{"formula": "reaction MoCp2* → Mo(Cp)* + (Cp)* on Si-terminated tetragonal MoSi2(112)", "xc": "optB88-vdW//rev-vdW-DF2", "remark": "this method puts whole depositions too far uphill; the surface itself rearranges", "reaction energy (each species adsorbed separately) [eV]": -1.82}
{"formula": "V_O in amorphous In-Ga-Zn-O (In:Ga:Zn = 1:1:4 at. ratio)", "case": "averaged over O sites coordinated by 1 In, 1 Ga and 1 Zn", "xc": "r2SCAN", "remark": "a learned potential made the glass; not checked against measurements", "energy relative to the average O site (charge +2) [eV]": -0.05}
{"formula": "diamond cubic Si", "sg": "Fd-3m", "case": "interstitial Ge, net spin 1 μB at charge +1 and 0 μB at charge 0, in a metastable form at charge +1", "xc": "r2SCAN", "remark": "one charge is never the lowest (negative U); one vibration describes it poorly; such values missed their lab check", "Huang Rhys factor (charge +1, from the geometry of charge 0)": 24, "effective phonon energy (charge +1, along the +1/0 configuration coordinate) [meV]": 10, "Huang Rhys factor (charge 0, from the geometry of charge +1)": 23, "effective phonon energy (charge 0, along the +1/0 configuration coordinate) [meV]": 14, "emission width at 0 K (electron capture at charge +1) [eV]": 0.11}
{"formula": "ZrO₂ (Pca2₁) doped with Ce at 12.5% of the cation sublattice", "case": "(111) layer strained biaxially by +2%, random alloy modelled by a single Zr₂₈Ce₄O₆₄ SQS, no domain walls, long axis as 1 and polarization direction as 3, fluorite taken as the nonpolar reference", "xc": "PBEsol", "remark": "not checked against measurements", "elastic constant C11 [GPa]": 275, "elastic constant C22 [GPa]": 349, "elastic constant C33 [GPa]": 349, "elastic constant C23 [GPa]": 119, "elastic constant C13 [GPa]": 87, "elastic constant C12 [GPa]": 106}
{"formula": "vitreous AlN", "case": "reaction Al-N + H2O → Al-OH + H-N of one molecule with one Al-N bond, at one 1.86 Å bond picked for a low product, with the attacked Al bonded to 4 N, and the leaving N to 4 Al at angles of 94°, 101° and 139° to the bond", "xc": "r2SCAN+rVV10", "remark": "a learned potential made the glass; the molecule falls apart with no barrier; the attacked bond doesn't fully break", "calculated gap of the cell at Γ (in the product) [eV]": 3.12}
{"formula": "zinc-blende aluminum antimonide", "case": "Al vacancy, net charge -3 e", "xc": "HSE06", "remark": "from a small supercell, whose images affect the defect strongly; a lower structure may have been missed; this charge state may not be the stable one", "distance from the vacant site to Sb (the 4 nearest Sb) [Å]": 2.39}
{"formula": "dissociative ionization of gaseous InClI₂ into InClI + I⁺ + 2 e⁻ by electron impact", "xc": "ωB97M-V//ωB97X-D3(BJ)", "remark": "not checked against measurements", "thermochemical threshold energy at 0 K [eV]": 12.85}
{"formula": "clean 2×1-reconstructed Si(001) with two top layers of Ge", "case": "reaction AsH3(g) → AsH2* + H* (dissociative adsorption) at the two atoms of one dimer (bare Ge and bare Ge), surface supercell of 2.36 nm²", "xc": "HSE06-D3(BJ)//r2SCAN+rVV10", "remark": "r2SCAN+rVV10 missed its lab check on barriers", "activation barrier (from the adsorbed state) [eV]": 0.91, "transition-state energy (relative to the separated reactants) [eV]": -0.10, "reverse barrier [eV]": 1.73}
{"formula": "Σ7 (21-30)[0001] symmetric tilt grain boundary in hcp Ti", "xc": "PBEsol + Landauer transport", "remark": "the same calculation in r2SCAN missed its lab check; a lower structure may exist; may depend on the cell's size; its magnetic state is unsure", "specific resistance [fΩ m²]": 2.39, "mean electron reflection probability [%]": 60.2, "Landauer conductance per area [×10¹⁵ S/m²]": 0.2518}
{"formula": "Ca-doped anatase TiO₂ with 1 Ca substituting for Ti and 1 oxygen vacancy per 16 formula units", "case": "lowest-energy config. found, stress = 0, SG Pm, ideal anatase axes a ≤ b", "xc": "LDA", "remark": "the same calculation in r2SCAN+rVV10 missed its lab check; functionals give different space groups; the cell is polar, so this may be a frozen ferroelectric's response", "soft-mode frequency along a [cm-1]": 146, "soft-mode frequency along b [cm-1]": 38, "soft-mode frequency along c [cm-1]": 316, "soft-mode share of the ionic permittivity along a": 0.23, "soft-mode share of the ionic permittivity along b": 0.58, "soft-mode share of the ionic permittivity along c": 0.21}
{"formula": "tetragonal copper dialuminide", "sg": "I4/mcm", "case": "one O atom captured by the Al monovacancy", "xc": "RPBE on rescaled r2SCAN geometries", "remark": "not checked against measurements", "log10 of the vacancies per host atom needed to trap half of the O (100 °C)": -5.7, "log10 of the vacancies per host atom needed to trap half of the O (400 °C)": -3.5, "log10 of the vacancies per host atom needed to trap half of the O (800 °C)": -2.5}
{"formula": "amorphous-phase InGaZnO₄", "case": "O atom (bonded to 1 In and 3 Zn; 2.89 Å from the defect) at interstitial H (charge -1; as H on metal; nearest metals Zn at 1.7 Å, Zn at 1.7 Å, Ga at 2.8 Å, Zn at 3.4 Å and Ga at 3.5 Å)", "xc": "HSE06 on r2SCAN geometries", "remark": "such values missed their lab check; a learned potential made the glass; usually not the lowest form at this charge; includes a lasting rearrangement of the glass", "quadrupole coupling C_Q of ¹⁷O [MHz]": -2.36}
{"formula": "a stack of MoS2, WS2 and WS2 (bottom to top) in AbA CaC BcB stacking", "case": "sites lettered from the bottom, anions in capitals, strained to a common lattice", "xc": "rev-vdW-DF2", "remark": "not checked against measurements", "lattice constant [Å]": 3.168, "interlayer binding energy (per interface) [meV/Å²]": 22.48, "electrostatic potential step (vacuum above minus below) [mV]": 159.7, "out-of-plane 2D polarization (positive upward) [pC/m]": 1.414}
{"formula": "Pt(MeCp)(CH3)3 adsorbed on Si-terminated PtSi(011) (axes b < a < c) precovered with 3.8 N(CH3)2 per nm²", "case": "A = 1.58 nm²", "xc": "r2SCAN+rVV10//rev-vdW-DF2", "remark": "the same calculation in rev-vdW-DF2 missed its lab check on clean surfaces; it binds differently on the clean surface", "change in adsorption energy from the clean surface (positive if weaker) [eV]": 0.66}
{"formula": "gaseous ZnH(iPr)", "case": "name: hydrido(isopropyl)zinc", "xc": "ωB97M-V//ωB97X-D3(BJ)", "C 2p share of the orbital emptied by vertical ionization [%]": 56, "H 1s share of the orbital emptied by vertical ionization [%]": 34, "share of the orbital emptied by vertical ionization that lies outside the free atoms' occupied shells [%]": 4, "root-mean-square radius of the orbital emptied by vertical ionization [Å]": 1.9}
{"formula": "freestanding HfO₂ membrane with (101) faces and 6 cation layers, derived from the tetragonal P42/nmc polymorph", "case": "indexed on a 3.6 × 3.6 × 5.2 Å cell, bare, doped with 1 N for O and 1 F for O per 45 Å² cell, dopants in the middle layers", "xc": "r2SCAN+rVV10", "remark": "not checked against measurements; the doped film is only metastable", "solution energy (taking up HF and NH3 and giving off H2O) [eV per N]": 2.043, "magnitude of the change on doping in the vacuum-level step [eV]": 0.10}